Computed values

compound	space group	system	functional	density of states within about 0.2 eV of the Fermi level [states/eV per atom]
BaPd2Au	#166	(11-20) slab, 6.9 Å slab	HSE06	0.261